DFT results

Formula, Space group, Theory, Maximum plasma frequency over all directions [eV], ρ × λ [10⁻¹⁶ Ω m²], ρ × λ (best axis) [10⁻¹⁶ Ω m²], ρλ along the worst axis [10⁻¹⁶ Ω m²]
1T-titanium ditelluride, P-3m1, r²SCAN+D4, 2.96, 32.7, 25.6, 72.6